| Crystal | Space group | Functional | Mass density [g/cm^3] | Total density of states (TDOS) at EF [per eV per atom] |
|---|---|---|---|---|
| NaErMg2 | Fm-3m | r2SCAN | 3.68 | 0.84 |